First-principles data

Q: What does r²SCAN give for substitutional Ge at the Si site near the interface between SiO₂ and the polar faces of 4H-SiC (1.1 Å into the amorphous SiO2 from interface 2, the C face, (000-1), of 4H-SiC against SiO2, at a site bonded to 1 C + 3 O) (remark: one site in one model; shallow levels aren't counted)?
A: The lowest-energy charge state throughout the 4H-SiC gap is 0.00 e.